First-principles data

With HSE06, we obtain for a neutral Mg vacancy in MgGa6Al (space group P4/mmm) (32-atom cell, from the pure elements) (remark: doubtful: it includes the strain energy of another functional's geometry) a ΔEf of 0.40 eV. Calculations on a neutral sulfur vacancy (VS) (site 3 of 3) in Ba2HgS3 (space group Pnma, No. 62) (relative to the pure elements, supercell of 48 atoms) with r2SCAN yield a ΔEf of 1.83 eV. With SOGGA, we obtain for a neutral indium vacancy (VIn) (site 1 of 8) in In8N3Sb5 (space group Cm, No. 8) (relative to the pure elements, supercell of 48 atoms) (remark: doubtful: it includes the strain energy of another functional's geometry) a ΔEf of 0.76 eV. Calculations on a neutral iodine vacancy (VI) (next to 1 Bi, 8 I, 4 O and 4 Y) in YBiO2I2 (space group P4mm, No. 99) (relative to the pure elements, supercell of 24 atoms) with MACE-MPA-0+D3(BJ) (machine-learned potential) yield a ΔEf of 3.02 eV. Calculations on a neutral silicon vacancy (VSi) (site 4 of 5) in Ge3Si5C6 (space group Cm, No. 8) (relative to the pure elements, supercell of 42 atoms) with r2SCAN yield a ΔEf of 0.39 eV. With HSE06, we obtain for a neutral lanthanum vacancy (VLa) in SrLaRu2Si2 (space group P4mm, No. 99) (relative to the pure elements, supercell of 24 atoms) (remark: doubtful: it includes the strain energy of another functional's geometry) a ΔEf of 2.81 eV. Calculations on a neutral Zn vacancy (site 1 of 3) in Sr4Zn3Ga (space group Pmm2) (32-atom cell, from the pure elements) with r2SCAN yield a ΔEf of 0.77 eV. With r2SCAN, we obtain for a neutral gallium vacancy (VGa) (site 1 of 3) in GaBAs2 (space group P3m1, No. 156) (relative to the pure elements, supercell of 48 atoms) (remark: doubtful) a ΔEf of 1.91 eV. With r²SCAN+SOC, we obtain for a neutral barium vacancy (VBa) in Ba2SnBi2 (space group P4/mbm, No. 127) (relative to the pure elements, supercell of 30 atoms) (remark: doubtful: it includes the strain energy of another functional's geometry) a ΔEf of 2.60 eV. With rMS-RPBEl, we obtain for a neutral gallium antisite on the rhodium site (GaRh) (4-fold site) in Ca2Rh3NiGa4 (space group P-4m2, No. 115) (relative to the pure elements, supercell of 30 atoms) (remark: doubtful: it includes the strain energy of another functional's geometry) a ΔEf of 1.24 eV. With PET-OMat-S (machine-learned potential), we obtain for a neutral niobium antisite on the tantalum site (NbTa) in TaNb3C2 (space group Pmn2_1, No. 31) (relative to the pure elements, supercell of 24 atoms) a ΔEf of 0.23 eV. Calculations on a neutral tin antisite on the gallium site (SnGa) in Nb5GaSn2 (space group C2/c, No. 15) (relative to the pure elements, supercell of 32 atoms) with HSE06 (remark: doubtful: it includes the strain energy of another functional's geometry) yield a ΔEf of 1.02 eV. With SevenNet-0 (machine-learned potential), we obtain for a neutral magnesium self-interstitial (Mg(i)) in Ca3MgO4 (space group Pmmm, No. 47) (relative to the pure elements, supercell of 32 atoms) (remark: doubtful) a ΔEf of 4.44 eV. With HSE06, we obtain for a neutral nickel antisite on the zinc site (NiZn) in BaNi3Zn2 (space group P6/mmm, No. 191) (relative to the pure elements, supercell of 36 atoms) (remark: doubtful: it includes the strain energy of another functional's geometry) a ΔEf of 0.89 eV. Calculations on a neutral silver vacancy (VAg) in Rb2AgCrCl6 (space group Fm-3m, No. 225) (relative to the pure elements, supercell of 40 atoms) with BEEF-vdW (remark: doubtful: it includes the strain energy of another functional's geometry) yield a ΔEf of 0.67 eV. With PBEsol, we obtain for a neutral scandium vacancy (VSc) in Sc3Pt2Sn3 (space group P31m, No. 157) (relative to the pure elements, supercell of 24 atoms) a ΔEf of 2.63 eV. Calculations on a neutral palladium vacancy (VPd) (site 4 of 5) in WPd12In3 (space group P4/mmm, No. 123) (relative to the pure elements, supercell of 32 atoms) with SevenNet-0 (machine-learned potential) yield a ΔEf of 1.67 eV. With TM, we obtain for a neutral sulfur vacancy (VS) in Mn3Sn2S2 (space group R-3m, No. 166) (relative to the pure elements, supercell of 28 atoms) (remark: doubtful: it includes the strain energy of another functional's geometry) a ΔEf of 3.47 eV. Calculations on a neutral copper antisite on the ruthenium site (CuRu) in RuCuO4 (space group Pnc2, No. 30) (relative to the pure elements, supercell of 24 atoms) with r2SCAN yield a ΔEf of 3.61 eV. With r2SCAN, we obtain for a neutral cadmium antisite on the tellurium site (CdTe) (next to 6 Pb) in Pb2CdSeTe2 (space group P3m1, No. 156) (relative to the pure elements, supercell of 24 atoms) a ΔEf of 2.45 eV. Calculations on a neutral copper vacancy (VCu) in Mo5CuAl2 (space group P-4m2, No. 115) (relative to the pure elements, supercell of 32 atoms) with r2SCAN yield a ΔEf of 1.42 eV. Calculations on a neutral Si interstitial in La3Pt2Si4 (space group C2/m) (27-atom cell, from the pure elements) with PBEsol yield a ΔEf of 1.13 eV. Calculations on a neutral hafnium antisite on the nickel site (HfNi) in Hf4NiAl (space group I422, No. 97) (relative to the pure elements, supercell of 24 atoms) with LAK (remark: doubtful: it includes the strain energy of another functional's geometry) yield a ΔEf of 2.19 eV. With vdW-DF2, we obtain for a neutral yttrium vacancy (VY) (site 1 of 3) in Y8S7 (space group I4/mmm, No. 139) (S-rich case, periodic cell with 30 atoms) (remark: doubtful) a ΔEf of -3.29 eV.